Computed values

According to r²SCAN, the (231) surface of Nb12Si11B in Amm2 has a surface energy σ of 1.51 J m⁻².